r²SCAN+rVV10 gives Y-doped tetragonal (P42/nmc) ZrO2 with Y on 6.25% of cation sites and compensating vacancies on 1.56% of O sites (clamped to the polar phase's (001) plane at +1% biaxial strain, in its own lowest orientation, one quasi-random Zr30Y2O63 cell) a mean atomic charge of Y from Bader analysis of 2.27 e, a mean atomic charge of Zr from Bader analysis of 2.69 e and a mean atomic charge of O from Bader analysis of -1.35 e.
r²SCAN+rVV10 predicts that an antiparallel PtS2 bilayer undergoing an interlayer translation from the AbC AcB to the AbC BaC registry (under a vertical pressure of 2 GPa, sites lettered from the bottom, anions in capitals) (remark: not checked against measurements) has a shear-type domain boundary energy (Frenkel-Kontorova) of 1.207 eV/nm, a tensile DW energy (FK model) of 2.008 eV/nm and a tensile soliton width (Frenkel-Kontorova model) of 4.13 nm.